| crystal | symmetry | method | remark | net spin moment [μ_B/atom] |
|---|---|---|---|---|
| Ba2Cr2N5 | C2/c | r2SCAN meta-GGA | the magnetic order is undecided | 0.00 |